1. thortveitite-type In₂Si₂O₇, (201̄) surface plane: r²SCAN surface energy 1.25 J/m²
2. CsFeSe₂ in #15, (110) surface plane: r²SCAN+rVV10 surface energy 0.24 J/m²
3. Cs₂SrCdI₆ in #14, (121̄) surface plane: r²SCAN+rVV10 (remark: perhaps lowered by a distortion) surface energy 0.24 J/m²
4. Be₇B₂C₃ in #186, (101̄0) surface plane: r²SCAN surface energy 1.75 J/m²
5. NaHF₂ in #166, (112̄0) surface plane: r²SCAN surface energy 0.35 J/m²
6. Nb₂Fe in #139, (110) surface plane: r²SCAN surface energy 2.43 J/m²
7. V₄AlC₄ in #87, (100) surface plane: GGA-PBEsol surface energy 2.12 J/m²
8. Hf₃TaGaSi in #5, (111̄) surface plane: r²SCAN surface energy 2.29 J/m²
9. ScMoO₄F in #129, (001) surface plane: r²SCAN surface energy 0.44 J/m²
10. Cs₃BI₆ in #143, (011̄3) surface plane: r²SCAN (remark: perhaps lowered by a distortion) surface energy 0.06 J/m²
11. MoRe4C3 in P-6m2, (20-21) surface: r²SCAN surface energy 3.72 J/m²
12. CaZnZrS₄ in #91, (100) surface plane: r²SCAN surface energy 0.57 J/m²